[DFT (r2SCAN)] InGaZnO₄ (amorphous), 9 non-hydroxyl O atoms (those within 4 Å of the defect) at interstitial H (charge -1; as a hydroxyl; nearest metals Zn at 2.4 Å, Zn at 2.5 Å, Zn at 2.6 Å, In at 2.6 Å and Ga at 2.8 Å) (remark: not checked against measurements; a learned potential made the glass; it may ionize in a larger cell; metals trap two of the electrons, and in HSE06 such forms are almost never as stable as charge +1; without the cell's charged background, about 0.2 eV higher per unit of positive charge): average O 1s XPS binding-energy shift (initial-state approximation, referenced to the same atoms without the defect) = -0.06 eV